First-principles data

Task: estimate the GGA-PBEsol result for Ga substituting for Fe in TiMnFe2Ir2Al2 [P-4m2] (1 in 8).
Answer: D(E) averaged from about 0.4 eV below to about 0.4 eV above E$_{F}$ 0.483 states/eV per atom, spin polarization P close to the Fermi level 68.51 %, net spin magnetic moment per cell 13.01 Bohr magnetons and largest local magnetic moment (spin contribution) 2.866 Bohr magnetons

Q: What does GAM give for BaSrUCoO6 [F-43m] (remark: doubtful)?
A: The D(E) averaged from about 0.4 eV below to about 0.4 eV above E$_{F}$ is 0.605 states/eV per atom and the spin polarization P close to the Fermi level is -61.17 %.

Task: estimate the HSE06 hybrid DFT result for Pd$_{\mathrm{Ir}}$ in hexagonal IrAl$_{3}$ [#194] (with 25% palladium).
Answer: D(E) averaged from about 0.4 eV below to about 0.4 eV above E$_{F}$ 0.196 states/eV per atom

Task: estimate the r2SCAN meta-GGA result for neutral v$_{\mathrm{La}}$ (14-fold site) in orthorhombic La$_{5}$SnGe$_{2}$ [#69] (supercell of 32 atoms).
Answer: D(E) averaged from about 0.4 eV below to about 0.4 eV above E$_{F}$ 0.942 states/eV per atom

Task: estimate the BEEF-vdW result for Zn$_{\mathrm{Au}}$ (12-fold site) in hexagonal Au$_{7}$Cu$_{2}$ [#189] (1 out of 21) (remark: doubtful).
Answer: D(E) averaged from about 0.4 eV below to about 0.4 eV above E$_{F}$ 0.301 states/eV per atom

Q: What does HSE06 hybrid DFT give for tetragonal NbPt$_{8}$ [#139]?
A: The D(E) averaged from about 0.4 eV below to about 0.4 eV above E$_{F}$ is 0.656 states/eV per atom.

Q: What does r2SCAN meta-GGA give for Sr substituting for La in La2FeZnO6 [R-3] (1 in 8) (remark: doubtful: the cells may differ in a second way, such as a distortion that only some of them made, so their differences needn't come from the stated change)?
A: The D(E) averaged from about 0.4 eV below to about 0.4 eV above E$_{F}$ is 0.142 states/eV per atom and the spin polarization P close to the Fermi level is 1.94 %.

Task: estimate the r2SCAN meta-GGA result for neutral v$_{\mathrm{Co}}$ in cubic NbRhCo$_{4}$ [#216] (supercell of 24 atoms).
Answer: D(E) averaged from about 0.4 eV below to about 0.4 eV above E$_{F}$ 0.947 states/eV per atom, spin polarization P close to the Fermi level -53.23 %, net spin magnetic moment per cell 26.25 Bohr magnetons and largest local magnetic moment (spin contribution) 1.890 Bohr magnetons

Q: What does HSEsol give for Ti2W2AlC3 [P-6m2]?
A: The D(E) averaged from about 0.4 eV below to about 0.4 eV above E$_{F}$ is 0.404 states/eV per atom.

Task: estimate the r²SCAN+SOC result for Al substituting for Mg (next to 2 Ag, 1 Au, 5 La and 4 Mg) in Mg4La2AuAg [Amm2] (1 in 16).
Answer: D(E) averaged from about 0.4 eV below to about 0.4 eV above E$_{F}$ 0.589 states/eV per atom

Q: What does BEEF-vdW give for In$_{\mathrm{Sn}}$ (site 3 of 4) in hexagonal ZrMn$_{6}$AlSn$_{5}$ [#187] (1 out of 15)?
A: The D(E) averaged from about 0.4 eV below to about 0.4 eV above E$_{F}$ is 0.631 states/eV per atom, the spin polarization P close to the Fermi level is 0.29 % and the largest local magnetic moment (spin contribution) is 2.249 Bohr magnetons.

Task: estimate the MS1 result for rhombohedral Ga$_{2}$Al$_{3}$N$_{3}$P$_{2}$ [#160].
Answer: D(E) averaged from about 0.4 eV below to about 0.4 eV above E$_{F}$ 0.056 states/eV per atom

Task: estimate the HSE12s result for Ga substituting for Pt in Pt2Cu3 [P42/m] (1 in 12).
Answer: D(E) averaged from about 0.4 eV below to about 0.4 eV above E$_{F}$ 0.284 states/eV per atom

Task: estimate the SCAN+rVV10 result for hexagonal ZrPd$_{6}$Si$_{4}$ [#187].
Answer: D(E) averaged from about 0.4 eV below to about 0.4 eV above E$_{F}$ 0.375 states/eV per atom

Q: What does HSE06 hybrid DFT give for Co$_{\mathrm{Rh}}$ in L10 VRh (1 out of 16) (remark: doubtful: the cells may differ in a second way, such as a distortion that only some of them made, so their differences needn't come from the stated change)?
A: The D(E) averaged from about 0.4 eV below to about 0.4 eV above E$_{F}$ is 0.654 states/eV per atom.

Task: estimate the r²SCAN+D3(BJ) result for Sr2IrPdO6 [P-1].
Answer: D(E) averaged from about 0.4 eV below to about 0.4 eV above E$_{F}$ 0.178 states/eV per atom, spin polarization P close to the Fermi level -18.28 % and largest local magnetic moment (spin contribution) 1.213 Bohr magnetons